First-principles data

Compound & Space group & Theory & Result \\
\hline
RbVBr3 & P63cm & r²SCAN+U+rVV10 & density of states effective mass for electrons 15 mₑ; CB effective density of states at 300 K 1.4e+21 cm^-3; CB1–CB2 separation within the CBM spin channel 0.00 eV; hole effective mass 8.8 mₑ; m$_{h}$* (DOS) 8.6 mₑ; effective density of states in the valence band at 300 K 6.3e+20 cm^-3 \\
K$_{2}$CdZn$_{2}$S$_{4}$ & C2/m, no. 12 & r2SCAN & density of states effective mass for electrons 0.28 mₑ; CB effective density of states at 300 K 3.7e+18 cm^-3; spacing of the two lowest CBs 0.82 eV; hole effective mass 1.0 mₑ; m$_{h}$* (DOS) 3.1 mₑ; effective density of states in the valence band at 300 K 1.3e+20 cm^-3 \\
Ca$_{7}$H$_{12}$Br$_{2}$ & P$\bar{6}$, no. 174 & r2SCAN & density of states effective mass for electrons 4.1 mₑ; CB effective density of states at 300 K 2.1e+20 cm^-3; spacing of the two lowest CBs 0.09 eV; hole effective mass 3.7 mₑ; m$_{h}$* (DOS) 8.3 mₑ; effective density of states in the valence band at 300 K 6e+20 cm^-3 \\
CaSn$_{2}$O$_{2}$(PO$_{4}$)$_{2}$ & Fddd, no. 70 & r2SCAN & density of states effective mass for electrons 0.45 mₑ; CB effective density of states at 300 K 7.5e+18 cm^-3; spacing of the two lowest CBs 1.53 eV; hole effective mass 5.6 mₑ; m$_{h}$* (DOS) 7.6 mₑ; effective density of states in the valence band at 300 K 5.2e+20 cm^-3 \\
Rb$_{3}$Zn$_{2}$VF$_{9}$ & P$\bar{3}$m1, no. 164 & r²SCAN+U & density of states effective mass for electrons 0.31 mₑ; CB effective density of states at 300 K 4.4e+18 cm^-3; CB1–CB2 separation within the CBM spin channel 2.04 eV; energy of the opposite-spin conduction band minimum above the CBM 0.14 eV; m$_{h}$* (DOS) 39 mₑ; effective density of states in the valence band at 300 K 6.1e+21 cm^-3 \\
Cs$_{2}$TeS$_{2}$ & Cmc2$_{1}$, no. 36 & r²SCAN+rVV10 & density of states effective mass for electrons 1.4 mₑ; CB effective density of states at 300 K 4.3e+19 cm^-3; spacing of the two lowest CBs 0.25 eV; hole effective mass 2.9 mₑ; m$_{h}$* (DOS) 3.7 mₑ; effective density of states in the valence band at 300 K 1.8e+20 cm^-3 \\
Na$_{3}$Y$_{3}$TeS$_{8}$ & R$\bar{3}$m, no. 166 & r2SCAN & density of states effective mass for electrons 1.2 mₑ; CB effective density of states at 300 K 3.2e+19 cm^-3; spacing of the two lowest CBs 0.61 eV; hole effective mass 1.1 mₑ; m$_{h}$* (DOS) 5.3 mₑ; effective density of states in the valence band at 300 K 3e+20 cm^-3 \\
Rb6I2BrCl3 & C2/m & r²SCAN+rVV10 & density of states effective mass for electrons 0.39 mₑ; CB effective density of states at 300 K 6.2e+18 cm^-3; spacing of the two lowest CBs 0.97 eV; hole effective mass 2.8 mₑ; m$_{h}$* (DOS) 4.7 mₑ; effective density of states in the valence band at 300 K 2.5e+20 cm^-3 \\
Sr$_{4}$CoRe$_{2}$O$_{12}$ & R$\bar{3}$m, no. 166 & r²SCAN+U & density of states effective mass for electrons 2.7 mₑ; CB effective density of states at 300 K 1.1e+20 cm^-3; CB1–CB2 separation within the CBM spin channel 0.02 eV; hole effective mass 6.3 mₑ; m$_{h}$* (DOS) 7.5 mₑ; effective density of states in the valence band at 300 K 5.1e+20 cm^-3 \\
Cs$_{2}$Rb$_{3}$ReO$_{6}$ & C2/m, no. 12 & r2SCAN & density of states effective mass for electrons 0.92 mₑ; CB effective density of states at 300 K 2.2e+19 cm^-3; spacing of the two lowest CBs 0.38 eV; hole effective mass 8.3 mₑ; m$_{h}$* (DOS) 13 mₑ; effective density of states in the valence band at 300 K 1.1e+21 cm^-3 \\
KAu3Te2 & P-3m1 & r²SCAN+rVV10 & density of states effective mass for electrons 0.69 mₑ; CB effective density of states at 300 K 1.4e+19 cm^-3; spacing of the two lowest CBs 1.52 eV; hole effective mass 0.41 mₑ; m$_{h}$* (DOS) 0.84 mₑ; effective density of states in the valence band at 300 K 1.9e+19 cm^-3 \\
MgH$_{2}$P$_{2}$O$_{7}$ & C2/c, no. 15 & r2SCAN & density of states effective mass for electrons 0.50 mₑ; CB effective density of states at 300 K 8.7e+18 cm^-3; spacing of the two lowest CBs 1.78 eV; hole effective mass 6.2 mₑ; m$_{h}$* (DOS) 16 mₑ; effective density of states in the valence band at 300 K 1.6e+21 cm^-3 \\
CsDyVBr$_{6}$ & P312, no. 149 & r²SCAN+U+rVV10 & density of states effective mass for electrons 5.2 mₑ; CB effective density of states at 300 K 3e+20 cm^-3; CB1–CB2 separation within the CBM spin channel 0.00 eV; energy of the opposite-spin conduction band minimum above the CBM 0.13 eV; hole effective mass 31 mₑ; m$_{h}$* (DOS) 13 mₑ \\
TbAc$_{2}$InO$_{6}$ & P2$_{1}$/c, no. 14 & r2SCAN & density of states effective mass for electrons 0.36 mₑ; CB effective density of states at 300 K 5.4e+18 cm^-3; spacing of the two lowest CBs 0.89 eV; hole effective mass 1.6 mₑ; m$_{h}$* (DOS) 1.4 mₑ; effective density of states in the valence band at 300 K 4.3e+19 cm^-3 \\
C$_{30}$H$_{36}$S$_{4}$ & P$\bar{1}$, no. 2 & r²SCAN+rVV10 & density of states effective mass for electrons 12 mₑ; CB effective density of states at 300 K 1.1e+21 cm^-3; spacing of the two lowest CBs 1.09 eV; hole effective mass 1.8 mₑ; m$_{h}$* (DOS) 2.4 mₑ; effective density of states in the valence band at 300 K 9.6e+19 cm^-3 \\
Tl$_{3}$U$_{2}$NpSe$_{6}$ & C2/m, no. 12 & r²SCAN+rVV10 & density of states effective mass for electrons 1.2 mₑ; CB effective density of states at 300 K 3.4e+19 cm^-3; CB1–CB2 separation within the CBM spin channel 0.10 eV; energy of the opposite-spin conduction band minimum above the CBM 0.43 eV; hole effective mass 1.2 mₑ; m$_{h}$* (DOS) 2.4 mₑ \\